Compound & Symmetry & Case & Theory & Result \\
\hline
ordered Mg$_{0.5}$Zn$_{0.5}$ & P-6m2 & - & PET-MAD-S 1.6 (machine-learned potential) & volume 18 Å³ per atom \\
InGa2AlS6 & R3 & - & MACE-MPA-0 (machine-learned potential) & shear modulus (Hill average) 21.05 GPa; Young's modulus (Hill average) 57.93 GPa; elastic constant C11 127.2 GPa; elastic constant C12 79.85 GPa; elastic constant C13 42.15 GPa; elastic constant C33 125.6 GPa \\
famatinite-type Cu$_{3}$AsSe$_{4}$ & - & 3 GPa & LDA & density of states within about 0.2 eV of the Fermi level 0.270 states/eV per atom \\
Mg4S3Te & P3m1 & - & PBEsol & elastic Debye temperature 272.5 K \\
BaAu$_{2}$ & P6/mmm & - & PBEsol & formation energy -0.7 eV per atom \\
GeSb$_{2}$SeTe$_{3}$ & - & two-dimensional (2D) nanosheet, in-plane ε$_{xx}$ = ε$_{yy}$ = -0.5% & PBEsol & mean distance to the nearest neighbour 2.880 Å; height between the outermost atoms 10.88 Å; shortest distance from Sb to its first shell of neighbours 2.759 Å; longest distance from Sb to its first shell of neighbours 3.117 Å \\
tetragonal SrHfO$_{3}$ & I4/mcm & (001) plane strained biaxially by -2.25% & PBEsol & strain normal to the (001) plane 1.185 % \\
WSe$_{3}$ & P4/nmm & - & PBE+D3(BJ) & density 5.314 g/cm³; mean distance to the nearest neighbour 2.349 Å; lattice constant a 6.647 Å; lattice constant c 5.951 Å; shortest distance from W to another atom 2.262 Å \\
BaMg2P2 & P-3m1 & - & PBE & formation energy -1.0 eV per atom \\
InOCl & - & two-dimensional (2D) nanosheet, in-plane ε$_{xx}$ = ε$_{yy}$ = +2.4% & PBE+D3(BJ) & electron affinity 5.4 eV \\
AgPb4Se4S4 & R3m & - & PBE & calculated band gap 0.0 eV \\
NbMo$_{3}$S$_{4}$Se$_{4}$ & P3m1 & - & LDA & density of states within about 0.4 eV of the Fermi level 0.215 states/eV per atom \\